With r²SCAN, we obtain for K3YAs2O6 (P-3m1) an electron density of states mass of 1.9 m_e, an effective density of conduction states at 300 K of 6.8e+19 per cm³, a distance to the next conduction band of 0.62 eV, a hole mass of 1.5 m_e, a hole density of states mass of 1.5 m_e and an effective density of valence states at 300 K of 4.5e+19 per cm³.

With r2SCAN+U, we obtain for Mo2O2(PO4)(P2O7) (P2_1/c) an electron density of states mass of 9.2 m_e, an effective density of conduction states at 300 K of 7e+20 per cm³, a distance to the next conduction band of its spin of 0.00 eV, a distance to the conduction bottom of the other spin of 0.03 eV, a hole mass of 4.6 m_e and a hole density of states mass of 6.1 m_e.